According to PBE+D3(BJ), ScTaCl₈ (space group P2) has a theoretical density of 3.175 g/cm³, an average nearest-neighbour interatomic distance of 2.341 Å, a lattice parameter a of 6.131 Å, a lattice constant b of 7.293 Å, a c of 6.246 Å and an angle β between the conventional lattice vectors a and c of 107.4 degrees.
At the DFT-PBE level, MoPb2 (space group P6222) shows a theoretical density of 12.45 g/cm³, an average nearest-neighbour interatomic distance of 2.991 Å, a lattice parameter a of 5.562 Å, a c of 7.622 Å and an average of the 10 shortest interatomic distances from the Pb site of 3.132 Å.
According to DFT-PBEsol, Cu2TaCo3 (space group Cm) has a theoretical density of 11.38 g/cm³, an average nearest-neighbour interatomic distance of 2.440 Å, a lattice parameter a of 10.63 Å, a lattice constant b of 3.581 Å, a c of 7.433 Å and an angle β between the conventional lattice vectors a and c of 90.10 degrees.
According to DFT-PBE, MnFeCo3Pt3 (space group P4mm) has a theoretical density of 13.70 g/cm³, an average nearest-neighbour interatomic distance of 2.552 Å, a lattice parameter a of 3.806 Å, a c of 7.302 Å and an average of the 12 shortest interatomic distances from the Pt site of 2.717 Å.
At the DFT-PBE level, Ni2SSe (space group P-4m2) shows a theoretical density of 5.433 g/cm³, an average nearest-neighbour interatomic distance of 2.211 Å, a lattice parameter a of 3.688 Å, a c of 5.133 Å and an average of the 4 shortest interatomic distances from the Ni site of 2.249 Å.
According to DFT (LDA), copper (Cu) (space group I4/mmm) has a theoretical density of 9.561 g/cm³, an average nearest-neighbour interatomic distance of 2.433 Å, a lattice parameter a of 2.886 Å, a c of 2.649 Å and a shortest interatomic distance involving Cu of 2.433 Å. When Cu (Fm-3m) is measured, the density is 8.933 g/cm³ (polycrystal, drawn wire).
At the DFT-r2SCAN level, NbWCO (space group Pmma) shows a theoretical density of 11.41 g/cm³, an average nearest-neighbour interatomic distance of 2.114 Å, a lattice parameter a of 5.636 Å, a lattice constant b of 3.024 Å, a c of 5.207 Å and an average of the 6 shortest interatomic distances from the O site of 2.312 Å.
At the DFT (LDA) level, CaSnH₄ (space group P6̄m2) shows a theoretical density of 4.431 g/cm³, an average nearest-neighbour interatomic distance of 2.269 Å, a lattice parameter a of 3.777 Å, a c of 4.940 Å and an average of the 3 shortest interatomic distances from the Sn site of 2.180 Å.
According to DFT (LDA), Ag₅Al₃ (space group C2) has a theoretical density of 8.251 g/cm³, an average nearest-neighbour interatomic distance of 2.724 Å, a lattice parameter a of 5.569 Å, a lattice constant b of 8.067 Å, a c of 6.201 Å and an angle β between the conventional lattice vectors a and c of 116.3 degrees.
At the DFT-PBE level, Al8P7N (space group R3m) shows a theoretical density of 2.374 g/cm³, an average nearest-neighbour interatomic distance of 2.289 Å, a lattice parameter a of 3.807 Å, a c of 74.69 Å and an average of the 4 shortest interatomic distances from the N site of 2.161 Å.
According to DFT-PBE, Sr2ZrSnO6 (space group I4/m) has a theoretical density of 5.715 g/cm³, an average nearest-neighbour interatomic distance of 2.195 Å, a lattice parameter a of 5.790 Å, a c of 8.339 Å and a shortest interatomic distance involving Sn of 2.080 Å.
According to DFT-r2SCAN, α-tungsten trioxide (space group P4/nmm) has a theoretical density of 6.869 g/cm³ and a lattice parameter a of 5.327 Å. In the lab, it shows a = 5.25, c = 3.915 Å (tetragonal, above 700 °C). In the lab, WO3 (P21/c) shows a density of 7.16 g/cm³ (crystalline, approximate).
At the DFT-PBEsol level, Ba₂Ag₂CS (space group P6̄m2) shows a theoretical density of 6.392 g/cm³, an average nearest-neighbour interatomic distance of 2.679 Å, a lattice parameter a of 4.265 Å, a c of 8.814 Å and an average of the 3 shortest interatomic distances from the S site of 2.462 Å.
At the DFT-PBE level, Ta₆HfSiC₄ (space group P6̄m2) shows a theoretical density of 13.52 g/cm³, an average nearest-neighbour interatomic distance of 2.320 Å, a lattice parameter a of 3.146 Å, a c of 19.21 Å and an average of the 12 shortest interatomic distances from the Hf site of 3.135 Å.
According to rev-vdW-DF2, WTa₃Se₂Te₆ (space group P3m1) has a theoretical density of 9.032 g/cm³, an average nearest-neighbour interatomic distance of 2.739 Å, a lattice parameter a of 3.573 Å, a c of 27.44 Å and an average of the 6 shortest interatomic distances from the Ta site of 2.738 Å.
According to r²SCAN+D3(BJ), tellurium dibromide (TeBr₂) (space group P4₂/mnm) has a theoretical density of 3.757 g/cm³, an average nearest-neighbour interatomic distance of 2.781 Å, a lattice parameter a of 8.114 Å, a c of 3.859 Å and an average of the 2 shortest interatomic distances from the Br site of 2.781 Å. Experiment gives TeBr2 (phase not stated) a density of 5.24 g/cm³.
According to DFT-PBEsol, La2ZnPbO6 (space group P4/mmm) has a theoretical density of 7.873 g/cm³, an average nearest-neighbour interatomic distance of 2.154 Å, a lattice parameter a of 4.069 Å, a c of 8.235 Å and an average of the 6 shortest interatomic distances from the Pb site of 2.061 Å.
At the DFT-PBEsol level, MgHgZnTe₃ (space group Cm) shows a theoretical density of 5.852 g/cm³, an average nearest-neighbour interatomic distance of 2.711 Å, a lattice parameter a of 15.48 Å, a lattice constant b of 8.937 Å, a c of 11.05 Å and an angle β between the conventional lattice vectors a and c of 90.09 degrees.
At the DFT-PBE level, PbCl2 (space group P42/mnm) shows a theoretical density of 4.453 g/cm³, an average nearest-neighbour interatomic distance of 2.923 Å, a lattice parameter a of 6.817 Å, a c of 4.463 Å and an average of the 3 shortest interatomic distances from the Cl site of 2.927 Å. When PbCl2 (cotunnite, Pnma) is measured, the density is 5.906 g/cm³ (X-ray).
According to PBE+D3(BJ), WNbS₄ (space group P6̄m2) has a theoretical density of 6.225 g/cm³, an average nearest-neighbour interatomic distance of 2.435 Å, a lattice parameter a of 3.225 Å, a c of 12.00 Å and an average of the 6 shortest interatomic distances from the Nb site of 2.448 Å.
According to DFT-r2SCAN, Mn₃ZnTe₄ (space group P4̄3m) has a theoretical density of 4.900 g/cm³, an average nearest-neighbour interatomic distance of 2.702 Å, a lattice parameter a of 6.308 Å and an average of the 4 shortest interatomic distances from the Mn site of 2.752 Å.
At the DFT-PBEsol level, KMg₂Ga (space group F4̄3m) shows a theoretical density of 2.580 g/cm³, a lattice parameter a of 7.401 Å and an average of the 8 shortest interatomic distances from the Mg site of 3.205 Å.
According to DFT-PBE, Cu5Sn3 (space group P-6m2) has a theoretical density of 8.032 g/cm³, an average nearest-neighbour interatomic distance of 2.618 Å, a lattice parameter a of 4.362 Å, a c of 8.453 Å and an avg. 1NN shell distance (Sn site) of 2.859 Å.
At the DFT-PBEsol level, HfSnO₄ (space group Pmmm) shows a theoretical density of 8.131 g/cm³, an average nearest-neighbour interatomic distance of 2.073 Å, a lattice parameter a of 3.200 Å, a lattice constant b of 6.784 Å, a c of 6.796 Å and an average of the 6 shortest interatomic distances from the Sn site of 2.075 Å.